## amorphous HfO2 film surface with an areal OH density of 6.7/nm², inhibitor layer of benzenethiol (bound by PhSH + OH* → C6H5S* + H2O), 1.19 nm² cell
r2SCAN+rVV10 results
remark: this method missed its lab check on layers' densities and losses; one patch of a glass that a learned potential made; the full layer is unfavourable at 200 °C and 100 Pa
differential adsorption reaction energy per molecule, 3.3 → 4.2 molecules/nm² (negative = exothermic): 0.41 eV
differential adsorption reaction energy per molecule, 4.2 → 5 molecules/nm² (negative = exothermic): 1.46 eV